Calculated properties

Ta₃TiZn₂Si₂ (No. 42)
functional: DFT-PBEsol
avg. distance from Ta to its 12 NNs: 2.776 Å